First-principles data

| Compound | Space group | Case | Theory | Result |
|---|---|---|---|---|
| (310) MgCd2Se3 surface | #36 | - | r2SCAN+rVV10 | E_surf 0.48 J m-2 |
| BaMnO2 | P3121 | (01-12) surface | r²SCAN | adsorption energy of the undissociated H2 molecule with the r²SCAN meta-GGA -0.09 eV |
| Zr3GeO8 | #121 | - | r²SCAN | optical dielectric constant 4.79; lowest zone-center optical phonon frequency 134 cm⁻¹; wavenumber of the highest vibrational mode at the Brillouin zone center with TO–LO splitting 792 cm⁻¹ |
| PaCo4B | #191 | - | r²SCAN | calculated density 11.04 g/cm3; signed distance to the hull of all other phases (positive above) 33 meV per atom; cohesive energy E_c 5.50 eV/atom; electronic density of states at the Fermi level N(E_F) 0.99 per eV per atom |
| (NH4)7Li(NH3)(IO4)8 | P1 | - | HSE06+D3 | calculated E_gap 3.58 eV |
| Er3SiSe2 | Immm | - | r²SCAN | Wulff shape elongation 1.02; degree of flatness of the equilibrium particle shape 1.08; area fraction of the dominant facet family in the Wulff shape 49 %; Wulff-averaged surface energy 0.75 J m-2; energy of formation for a particle 5 nanometres in size -1.562 eV/atom; ECS sphericity 0.83 |
| NaNd2FeO6 | P21/c | - | r2SCAN+U | formation energy per atom -2.61 eV/atom |
| Ba23YBiTh7S56 | #38 | - | r2SCAN+rVV10 | net spin moment 0.00 μ_B/atom |
| chalcocyanite (CuSO4) | - | - | r2SCAN+rVV10 | net spin moment 0.00 μ_B/atom |
| (10-11) KW3Te3 surface | #148 | - | r2SCAN+rVV10 | E_surf 0.49 J m-2 |
| (101) Nb5WOs2 surface | #115 | - | r²SCAN | E_surf 3.14 J m-2 |
| (113) VFeRuAl surface | #129 | spin polarisation off | r²SCAN | work function 4.41 eV |